DFT results

Crystal; Symmetry; System; Functional; Remark; Isotropic ¹⁷⁷Hf hyperfine coupling a [MHz]; Axial ¹⁷⁷Hf hyperfine coupling b (A∥ = a + 2b) [MHz]
o-hafnium oxide; Pca21, orthorhombic; vacancy on the O sublattice, charge -1, spin 1/2, on the O site with 4 Hf at a mean 2.18 Å, about C1 symmetry, nucleus: Hf with 7 O at 2.03 to 2.26 Å, 5.86 Å from the atom with the most spin; r2SCAN on HSE06 geometries; "hardly checked against measurements for such a metal; the electron may be partly the host's own; the orbital term is left out, and may be large; the isotropic part lacks core polarization"; 10.6; 0.37